| Crystal | Space group | Functional | Absolute value of eQV_zz/h at the arsenic nucleus [MHz] | Highest pure quadrupole resonance frequency of arsenic [MHz] |
|---|---|---|---|---|
| La8Bi3AsTe4 | R-3m | r2SCAN+rVV10 | 6.45 | 3.22 |